{"compound": "RuAl", "space_group": "P4/mmm", "system": "under +3% of biaxial strain in the (001) plane", "method": "PBEsol", "lattice parameter along the a axis [Å]": 3.065, "lattice constant c [Å]": 2.898}